r²SCAN run on orthorhombic V6Ni3Pt (Amm2, no. 38), at 8 GPa finished: lattice constant a = 3.583 Å, lattice constant b = 3.524 Å, lattice constant c = 19.15 Å, density = 9.297 g/cm³, mean distance to the nearest neighbour = 2.512 Å, shortest distance from Pt to its first shell of neighbours = 2.513 Å
r²SCAN run on BaSrPdAg3Ga4 (I212121), +3% uniaxial strain along [001] finished: lattice constant a = 6.300 Å, lattice constant b = 6.395 Å, lattice constant c = 22.12 Å, density = 6.961 g/cm³, mean distance to the nearest neighbour = 2.782 Å, shortest distance from Pd to its first shell of neighbours = 2.577 Å
r²SCAN run on tetragonal RePd5Pb (P4/mmm, no. 123) (remark: doubtful: the cells may be in different spin or electronic states, so their differences needn't come from the stated change) finished: lattice constant a = 3.880 Å
r²SCAN run on tetragonal Ti2MnIr2PdAl2 (P-4m2, no. 115) finished: lattice constant a = 4.248 Å, lattice constant c = 6.165 Å, density = 10.38 g/cm³, mean distance to the nearest neighbour = 2.598 Å
r2SCAN+D3(BJ) run on C2I4O2Pt2 (C2/c), -1.5% biaxial strain in the (001) plane finished: lattice constant a = 10.51 Å, lattice constant b = 8.836 Å, lattice constant c = 13.19 Å, density = 5.549 g/cm³, mean distance to the nearest neighbour = 1.879 Å, shortest distance from Pt to its first shell of neighbours = 1.845 Å
PBEsol run on orthorhombic Fe2Co4Si3Ge (Pmm2, no. 25), uniaxial [001] strain of -2% finished: lattice constant a = 3.754 Å, lattice constant b = 4.846 Å, lattice constant c = 6.377 Å, density = 7.219 g/cm³, mean distance to the nearest neighbour = 2.320 Å, shortest distance from Si to its first shell of neighbours = 2.274 Å
r²SCAN run on orthorhombic SrAu2SnSe4 (I222, no. 23), at 8 GPa finished: lattice constant a = 6.706 Å, lattice constant b = 7.367 Å, lattice constant c = 7.727 Å, density = 7.971 g/cm³, mean distance to the nearest neighbour = 2.526 Å, shortest distance from Sr to its first shell of neighbours = 3.075 Å
HSE06 run on orthorhombic BaSrSnO4 (Cmc21, no. 36) finished: lattice constant a = 5.804 Å, lattice constant b = 12.92 Å, lattice constant c = 5.835 Å, density = 6.188 g/cm³, mean distance to the nearest neighbour = 2.190 Å